bare WC(0001), ending in W, reaction Hf(NMe2)4 → C8H23HfN4* + H* (by C-H scission; Hf(NMe2)4 = tetrakis(dimethylamido)hafnium), supercell area of 0.88 nm²; r²SCAN+rVV10 (remark: crowded by its periodic images); QTAIM charge of the reacting W atom at the transition state: 0.86 e; QTAIM charge of the reacting C atom at the transition state: 0.17 e; QTAIM charge of the reacting H atom at the transition state: -0.18 e